Task: estimate the optB86b-vdW result for the (001) surface plane of Sc₃SeSi (P2₁/m, #11) (film thickness 15.1 Å).
Answer: density of states within about 0.2 eV of the Fermi energy 0.777 states/eV per atom

Task: estimate the MS-PBEl result for the (100) surface plane of BaPdSi₃ (I4mm, #107) (film thickness 6.6 Å).
Answer: density of states within about 0.2 eV of the Fermi energy 0.521 states/eV per atom

Q: What does r2SCAN meta-GGA give for the (100) surface plane of NiSi (Pmmn, #59) (film thickness 4.4 Å)?
A: The density of states within about 0.2 eV of the Fermi energy is 0.317 states/eV per atom.

Q: What does r2SCAN meta-GGA give for the (101) surface plane of Mo₂RhTa₃ (P4/mmm, #123) (film thickness 9.1 Å)?
A: The density of states within about 0.2 eV of the Fermi energy is 0.791 states/eV per atom.

Task: estimate the r2SCAN+rVV10 result for the (110) surface of V4Cr5 (I4/mmm) (6.1 Å film).
Answer: density of states within about 0.2 eV of the Fermi energy 1.167 states/eV per atom

Q: What does HSE06 hybrid DFT give for the (112̄0) surface plane of CoNi₃ (R3̄m, #166) (film thickness 7.3 Å)?
A: The density of states within about 0.2 eV of the Fermi energy is 0.216 states/eV per atom, the spin polarisation in the vicinity of the Fermi level is 7.53 % and the largest local magnetic moment (spin contribution) is 2.235 μ_B.

Q: What does HSE06+D3(BJ) give for TaWS3Te (Cm)?
A: The density of states within about 0.2 eV of the Fermi energy is 0.379 states/eV per atom.

Task: estimate the HSE06 hybrid DFT result for RhTa (P4/nmm, #129).
Answer: density of states within about 0.2 eV of the Fermi energy 0.599 states/eV per atom

Task: estimate the r2SCAN meta-GGA result for the (110) surface plane of Pt₂ScZn (P4/mmm, #123) (film thickness 9.3 Å).
Answer: density of states within about 0.2 eV of the Fermi energy 0.306 states/eV per atom

Q: What does HSE06 hybrid DFT give for YNbAsO (P4/nmm)?
A: The density of states within about 0.2 eV of the Fermi energy is 0.430 states/eV per atom.

Task: estimate the r2SCAN meta-GGA result for the (100) surface plane of Ca₂Mg₅Y (I4/mmm, #139) (film thickness 8.0 Å) (remark: doubtful).
Answer: density of states within about 0.2 eV of the Fermi energy 0.729 states/eV per atom

Q: What does r2SCAN+SOC give for ScW (P4/nmm, #129)?
A: The density of states within about 0.2 eV of the Fermi energy is 0.762 states/eV per atom and the avg. Fermi velocity vF is 3.288 10⁵ m/s.

Task: estimate the r2SCAN meta-GGA result for the (100) surface of TiRh2Si (I4/mmm) (3.9 Å film).
Answer: density of states within about 0.2 eV of the Fermi energy 0.850 states/eV per atom

Q: What does HSE06 hybrid DFT give for a film, in (101) orientation, of HgTi (~14 Å thick)?
A: The density of states within about 0.2 eV of the Fermi energy is 0.433 states/eV per atom, the spin polarisation in the vicinity of the Fermi level is 0.15 % and the largest local magnetic moment (spin contribution) is 1.408 μ_B.

Task: estimate the r2SCAN meta-GGA result for Ag₂CuMg (Fm3̄m, #225).
Answer: density of states within about 0.2 eV of the Fermi energy 0.286 states/eV per atom and avg. Fermi velocity vF 12.73 10⁵ m/s

Q: What does HSE06 hybrid DFT give for the (100) surface plane of GeMn₂SiY (I4mm, #107) (film thickness 7.7 Å)?
A: The density of states within about 0.2 eV of the Fermi energy is 0.375 states/eV per atom, the spin polarisation in the vicinity of the Fermi level is 16.42 % and the largest local magnetic moment (spin contribution) is 3.838 μ_B.

Task: estimate the r2SCAN meta-GGA result for the (100) surface plane of Ag₂Au₂Sr (I4/mmm, #139) (film thickness 6.2 Å) (remark: doubtful).
Answer: density of states within about 0.2 eV of the Fermi energy 0.400 states/eV per atom

Task: estimate the AM05 result for the (110) surface plane of Pt₄RhV₅ (P4/mmm, #123) (film thickness 7.6 Å).
Answer: density of states within about 0.2 eV of the Fermi energy 1.389 states/eV per atom

Q: What does r2SCAN meta-GGA give for the (100) surface of NiAu2In (I4/mmm) (6.1 Å film)?
A: The density of states within about 0.2 eV of the Fermi energy is 0.584 states/eV per atom.

Q: What does r2SCAN meta-GGA give for a film, in (110) orientation, of AgAuSc (thickness ~7 Å, Pd replacing the outermost Ag atoms) (remark: doubtful)?
A: The density of states within about 0.2 eV of the Fermi energy is 0.552 states/eV per atom.

Q: What does vdW-DF-C09 give for the (110) surface plane of AuBiSn (F4̄3m, #216) (film thickness 12.1 Å) (remark: doubtful)?
A: The density of states within about 0.2 eV of the Fermi energy is 0.434 states/eV per atom.

Q: What does HSE06+D3(BJ) give for an atomically thin sheet of Nb₂Se (P4/nmm, #129) (3-layer)?
A: The density of states within about 0.2 eV of the Fermi energy is 0.433 states/eV per atom.

Task: estimate the r2SCAN meta-GGA result for Ag₅La₄Sr (P4/mmm, #123).
Answer: density of states within about 0.2 eV of the Fermi energy 0.825 states/eV per atom

Task: estimate the r2SCAN+SOC result for La5NS4 (R-3m).
Answer: density of states within about 0.2 eV of the Fermi energy 0.434 states/eV per atom